Computed values

the reaction MoCp(CO)2(NO)* + O* → Mo(cyclo[CCHCHCHCH])(CO)2(NO)* + OH* on Mo(321) by rev-vdW-DF2 (remark: this method missed its lab check) => activation barrier from the separately adsorbed reactants 2.01 eV
elementary step cyclo[C(C(CH2)2)CH(O)CHC(C)CHCH]* + O* -> cyclo[C(C(CH)(CH2))CH(O)CHC(C)CHCH]* + OH* on the Ru(0001) surface by rev-vdW-DF2 (remark: this method missed its lab check) => activation barrier from the separately adsorbed reactants 1.97 eV
the reaction Rh(CH3)(PF3)2* + H* → Rh(PF3)2* + CH4* on Rh(211) by r²SCAN+rVV10//rev-vdW-DF2 (remark: the same calculation in rev-vdW-DF2 missed its lab check; the barrier may be far too high, as the path may not begin at the reactant's lowest pose; the slab's lower magnetic state isn't used) => activation barrier from the separately adsorbed reactants 1.02 eV
the reaction CH2* + O* → CH* + OH* on Ir(111) by RPBE//rev-vdW-DF2 => activation barrier from the separately adsorbed reactants 1.26 eV